{"compound": "Pt2Pd2Sn", "space_group": "C2/m", "system": "(110) surface, 10.2 Å film", "method": "TM", "remark": "doubtful: it includes the strain energy of another functional's geometry", "surface energy σ [J/m²]": 2.17}
{"compound": "HgInPSe", "space_group": "R3m", "method": "HISS", "calculated min. direct gap [eV]": 0.938}
{"compound": "Bi2Sb4Se3Te6", "space_group": "Cm", "method": "HSE12s", "electron band mass [mₑ]": 0.10}
{"compound": "SrSnTeO6", "space_group": "P312", "system": "(11-20) surface, 8.0 Å film", "method": "PBEsol", "ionisation energy [eV]": 6.80}
{"compound": "(11-20) Al6Cu3Rh surface", "space_group": "P3m1", "system": "d_slab = 6.2 Å", "method": "r²SCAN", "mean nearest-neighbour (NN) spacing [angstrom]": 2.458, "separation of the film's two opposite outermost atomic planes [angstrom]": 4.295, "minimum atomic pair distance r_min [angstrom]": 2.394}
{"compound": "(11-20) Cd4S4SeSn surface", "space_group": "R3m", "system": "d_slab = 5.8 Å", "method": "LDA", "remark": "doubtful: it includes the strain energy of another functional's geometry", "surface energy σ [J/m²]": 0.87}
{"compound": "1T-HfS2", "space_group": "P-3m1", "method": "r²SCAN", "calculated largest gap near E_F [eV]": 1.373, "calculated energy gap between occupied and unoccupied states [eV]": 1.373, "measured": "band gap 2.0 eV (indirect)"}
{"compound": "(11-20) HgPbSr surface", "space_group": "P63mc", "system": "d_slab = 5.0 Å", "method": "HSE06", "remark": "doubtful: it includes the strain energy of another functional's geometry", "surface energy σ [J/m²]": 0.62}
{"compound": "YZr4Ru5", "space_group": "P4/mmm", "method": "rev-vdW-DF2", "electronic DOS in a window of about ±0.4 eV centered on the Fermi energy [states/eV per atom]": 0.340}
{"compound": "HfTi3S8", "space_group": "R-3m", "method": "r²SCAN", "formation energy from the elements [eV per atom]": -1.57}
{"compound": "AgO4VZn", "system": "(100) film, about 8 Å thick, with sulfur in place of the outermost oxygen", "method": "PBEsol", "mean nearest-neighbour (NN) spacing [angstrom]": 1.900, "out-of-plane distance between the outermost atoms [angstrom]": 8.116, "substituent–host nearest-neighbor distance in the film [angstrom]": 2.122}
{"compound": "Ag6HgInMg4", "space_group": "P2/m", "method": "GAM", "cell volume per atom [Å3/atom]": 20.0}
{"compound": "IrNaO6Pb2", "space_group": "R3", "system": "neutral H in an interstitial position, 40-atom supercell", "method": "HSE06", "electronic DOS in a window of about ±0.4 eV centered on the Fermi energy [states/eV per atom]": 0.276}
{"compound": "Cu2S3Sn", "space_group": "Imm2", "method": "r²SCAN", "electronic DOS in a window of about ±0.2 eV centered on the Fermi energy [states/eV per atom]": 0.042}
{"compound": "Ga6NP2As3", "space_group": "Pm", "system": "O substituting for N, 1 in 4", "method": "PBEsol", "remark": "doubtful", "substitutional energy [eV]": -2.51}
{"compound": "MnAl2Ge", "system": "(001) film, about 8 Å thick (on the ordered crystal's own axes)", "method": "HSE06", "magnetization M [Bohr magnetons per atom]": 0.66}
{"compound": "K2AuP", "space_group": "Cmcm", "method": "HSE06", "calculated largest gap near E_F [eV]": 1.500, "calculated energy gap between occupied and unoccupied states [eV]": 1.500}
{"compound": "MoS3Te5W3", "space_group": "P1", "system": "P on the S site (site 3 of 3), 1 out of 6", "method": "r2SCAN+rVV10", "a [angstrom]": 3.406, "b [angstrom]": 5.893, "cell parameter along the c axis [angstrom]": 13.92, "⟨d_NN⟩ (dopant site, 3-fold coordination) [angstrom]": 2.421, "volume change per atom [%]": -0.531}
{"compound": "Cs2I5Li3", "space_group": "C2/m", "method": "HSE06", "calculated band-gap energy [eV]": 4.86}
{"compound": "(11-20) LuS2Tl surface", "space_group": "R-3m", "system": "d_slab = 7.7 Å", "method": "r²SCAN", "conduction band minimum below the vacuum level [eV]": 3.03}
{"compound": "(11-20) HfN3NbTi surface", "space_group": "P3m1", "system": "d_slab = 9.3 Å", "method": "r²SCAN", "workfunction [eV]": 3.10}
{"compound": "ScCoTiSi2", "space_group": "C2/m", "system": "neutral Si vacancy (3-fold site), 30-atom cell, from the pure elements", "method": "vdW-DF3-opt2", "remark": "doubtful: it includes the strain energy of another functional's geometry", "formation energy [eV]": 3.37}
{"compound": "AgAuMgZr", "space_group": "F-43m", "system": "neutral missing Zr atom, 32 atoms per supercell, pure elements as reference", "method": "MACE-MPA-0 (machine-learned potential)", "formation energy [eV]": 1.33}
{"compound": "Ga4PdPt3Y2", "space_group": "C222", "system": "Zn on the Ga site (site 2 of 3), 1 out of 12", "method": "LDA", "electronic DOS in a window of about ±0.4 eV centered on the Fermi energy [states/eV per atom]": 0.550}
{"compound": "(110) Co2Fe3Ni3 surface", "space_group": "P4mm", "system": "d_slab = 8.6 Å", "method": "GAM", "remark": "doubtful: it includes the strain energy of another functional's geometry", "surface energy σ [J/m²]": 2.29}
{"compound": "(101) Ca4Sr3 surface", "space_group": "I4/mmm", "system": "d_slab = 9.0 Å", "method": "SCAN+rVV10", "electronic DOS in a window of about ±0.2 eV centered on the Fermi energy [states/eV per atom]": 1.411}
{"compound": "Ru5Rh3Co4", "space_group": "P3m1", "system": "Pt substituting for Rh (site 3 of 3), 11.1% Pt", "method": "PBEsol", "electronic DOS in a window of about ±0.4 eV centered on the Fermi energy [states/eV per atom]": 1.078, "electron spin polarization in an energy window around E_F [%]": -9.78, "net spin magnetic moment per cell [μ_B]": 17.8, "maximum local spin moment [μ_B]": 1.747}
{"compound": "3R-AgInO2", "system": "Zn on the In site, 1 out of 7", "method": "LDA", "remark": "doubtful", "net spin magnetic moment per cell [μ_B]": 0.000, "maximum local spin moment [μ_B]": 0.000}
{"compound": "Al2Cs2P2S", "space_group": "C2/m", "method": "HSE06", "a [angstrom]": 13.12, "b [angstrom]": 3.978, "cell parameter along the c axis [angstrom]": 8.752, "D_calc [g/cm^3]": 3.498, "mean nearest-neighbour (NN) spacing [angstrom]": 2.633, "β (conventional cell) [°]": 120.7}
{"compound": "Ge4N8SiSn", "space_group": "F-43m", "system": "neutral Si-on-Ge antisite defect, 28 atoms per supercell, pure elements as reference", "method": "PBEsol", "formation energy [eV]": -2.28}
{"compound": "BaCa3Ge2", "space_group": "Pmc21", "method": "r²SCAN", "cell volume per atom [Å3/atom]": 30.8}
{"compound": "γ-InSe", "space_group": "R3m", "system": "Zn substituting for Se (site 2 of 2), 1 in 14", "method": "LDA", "net spin magnetic moment per cell [μ_B]": 0.000, "maximum local spin moment [μ_B]": 0.000}